r²SCAN run on Mn5O8 in C2/m, #12 finished: density ρ = 5.00 g/cm³, signed distance to the hull of all other phases (positive above) = -9 meV per atom, E_coh = 5.06 eV per atom [experiment: density = 4.85 g/cm³ (monoclinic, 293 K)]
r²SCAN+rVV10 run on N2S3O in P212121, #19 finished: density ρ = 2.06 g/cm³, signed distance to the hull of all other phases (positive above) = 399 meV per atom, E_coh = 3.49 eV per atom